Calculated properties

crystal  system  functional  remark  result
amorphous HfO2 with 6.7 OH/nm²  (cyclopentadienyl)tris(dimethylamido)hafnium adsorbed on a full inhibitor layer of 1,2,4-triazole (bound by triazole + OH* → C2H2N3* + H2O; 4.2 per nm²), less one molecule per cell,, 1.19 nm² of surface per supercell  r²SCAN+rVV10  not checked against measurements; one patch of a glass that a learned potential made  molecular E_ads, negative for exothermic adsorption -1.00 eV
bare W(110)  reaction W(CO)6 → W(CO)5* + CO* at a full inhibitor layer of (dimethylamino)trimethylsilane (bound by SiMe3(NMe2) → SiC5H14N* + ½ H2; 2.0 per nm²), 1.48 nm² cell  optB88-vdW//r²SCAN+rVV10  not checked against measurements; the inhibitors move aside, over an unknown barrier  ΔE_r for forming the adsorbed products from the non-interacting reactants -3.23 eV
clean Cu(111) surface  reaction Mn(iPr-amd)2 → C16H33MnN4* + H* (by C-H scission; Mn(iPr-amd)2 = bis(N,N'-diisopropylacetamidinato)manganese), 1.48 nm² of surface per supercell  RPBE//r²SCAN+rVV10  not checked against measurements  E(adsorbed products) − E(separated reactants), with the surface annealed 1.79 eV
clean TiN (100) facet  reaction EtI → C2H4I* + H* (by C-H scission, with the H going to the surface's N; EtI = iodoethane), 1.16 nm² of surface per supercell  r²SCAN+rVV10  -  d_TS(H–N) of the bond formed in the reaction 1.23 angstrom; d_TS(C–H) of the bond cleaved in the reaction 1.49 angstrom; lower bound on the imaginary frequency along the reaction coordinate at the transition state 1103 cm⁻¹
clean Ru(0001) surface  reaction Si(NCO)4 → Si(NCO)3* + NCO* at a full inhibitor layer of (dimethylamino)trimethylsilane (bound by SiMe3(NMe2) → SiC5H14N* + ½ H2; 1.9 per nm²), less one molecule per cell,, 1.57 nm² of surface per supercell  rev-vdW-DF2//r²SCAN+rVV10  not checked against measurements  ΔE_r for forming the adsorbed products from the non-interacting reactants -2.20 eV
amorphous SiO2 with 4.1 OH per nm²  reaction Ru(tmm)(CO)3 → Ru(tmm)(CO)2* + CO (Ru(tmm)(CO)3 = tricarbonyl(trimethylenemethane)ruthenium) at a full inhibitor layer of phenol (bound by phenol + OH* → C6H5O* + H2O; 4.1 per nm²), less one molecule per cell,, 1.45 nm² cell  rev-vdW-DF2//r²SCAN+rVV10  not checked against measurements; from a constrained structure, not a true saddle; one patch of a glass that a learned potential made; the constraint may raise the top; the slab has a lower form  apparent barrier (transition state vs. separated reactants) 2.41 eV; activation energy from the adsorbed state 2.96 eV; transition-state energy difference between the inhibited and uninhibited surfaces (inhibited − uninhibited, each at its best site) 1.33 eV